First-principles data

amorphous-phase InGaZnO$_{4}$, O atom (of those within 4 Å) whose 1s level changes most at an O vacancy (charge 0) by r2SCAN with half a core hole (remark: such values missed their lab check; a learned potential made the glass; some sites may ionize in a larger cell; some sites include a lasting rearrangement of the glass) => onset of the O K-edge absorption (where the cross-section reaches 0.25 Mb, with 1 eV broadening, calibrated to ZnO's measured peak, mean over the 6 sites where it's bonded to 2 In and 1 Ga) 531.39 eV, onset of the O K-edge absorption (where the cross-section reaches 0.25 Mb, with 1 eV broadening, calibrated to ZnO's measured peak, mean over the 8 sites where it's bonded to 2 In, 1 Ga and 1 Zn) 531.56 eV, onset of the O K-edge absorption (where the cross-section reaches 0.25 Mb, with 1 eV broadening, calibrated to ZnO's measured peak, mean over the 3 sites where it's bonded to 2 In and 2 Zn) 531.32 eV, onset of the O K-edge absorption (where the cross-section reaches 0.25 Mb, with 1 eV broadening, calibrated to ZnO's measured peak, mean over the 3 sites where it's bonded to 3 In and 1 Ga) 531.25 eV, onset of the O K-edge absorption (where the cross-section reaches 0.25 Mb, with 1 eV broadening, calibrated to ZnO's measured peak, mean over the 4 sites where it's bonded to 1 In and 2 Ga) 531.45 eV, onset of the O K-edge absorption (where the cross-section reaches 0.25 Mb, with 1 eV broadening, calibrated to ZnO's measured peak, mean over the 7 sites where it's bonded to 1 In, 1 Ga and 1 Zn) 531.51 eV